Simulation summary

* Pt2VS6 (platinum vanadium sulfide) (space group #12), using the Pt2TaS6 cell parameters: HSE06 magnetic moment 0.1 μB/atom
* intermetallic FeCoPt (space group #194), at 3 GPa: LDA magnetic moment 1.6 μB/atom
* Zr5MnSb3 (zirconium manganese antimonide) (space group #193), FM spin arrangement: MS-B86bl magnetic moment 0.3 μB/atom
* Nd2CuO4 (space group I4/mmm): PBEsol magnetic moment 0.8 μB/atom
* C10H14N4NiO10 (space group #2): vdW-DF-cx magnetic moment 0.1 μB/atom
* W3VS6Se2 (space group #156), at 4 GPa: rVV10 magnetic moment 0.1 μB/atom
* CuSO4 (space group C2/c): HSE06 magnetic moment 0.2 μB/atom
* intermetallic FePt2Pd6 (space group #12), sheared by +4.5% between the [001] and [010] axes: LDA magnetic moment 0.5 μB/atom
* Fe6GaSi (iron gallium silicide) (space group #166): LDA magnetic moment 1.4 μB/atom
* FeTi2Ga2 (space group P4/mbm), +3% biaxial strain in the (001) plane, other dimensions held: OFR2 magnetic moment 0.2 μB/atom
* Mn2RuGa (space group P4/mmm): r2SCAN+SOC (remark: not the ground state) magnetic moment 1.8 μB/atom [experiment: Mn2RuGa (C1b, F-43m): saturation moment per atom 0.1 μB (cubic film)]
* Mn3B4 (space group Immm), at 4 GPa: PBEsol magnetic moment 0.6 μB/atom
* USb2 (uranium diantimonide) (space group #129), +1.5% strain along the [100] axis, no transverse cell relaxation: PBEsol magnetic moment 0.0 μB/atom
* intermetallic Ti4CoPt (space group #123): SOGGA magnetic moment 0.1 μB/atom
* NiZrO3 (nickel zirconium oxide) (space group #148): vdW-DF-cx+U magnetic moment 0.4 μB/atom
* Sn2V2STe7 (space group #156): r2SCAN+D3(BJ) magnetic moment 0.2 μB/atom